Calculated properties

The (Li_Ga + S_N) complex in α-gallium nitride (charge +1, spin 1, about Cs symmetry, nucleus: S with 3 Ga at 2.26 to 2.29 Å and 1 Li at 2.29 Å, part of the defect, 3.13 Å from the atom with the most spin) was studied in PBEsol on HSE06 geometries, where its ³³S NQCC equals 6.23 MHz and its atomic spin population (Voronoi partitioning) equals 0.086 electrons. Within r2SCAN on HSE06 geometries, the (B_Al + S_N) complex in wurtzite aluminum nitride (charge 0, spin 1/2, about Cs symmetry, nucleus: S with 3 Al at 2.18 to 2.21 Å, part of the defect, 2.52 Å from the atom with the most spin) (remark: this charge is never the stable one) is found to have a ³³S NQCC of 6.36 MHz and an atomic spin population (Voronoi partitioning) of 0.014 electrons.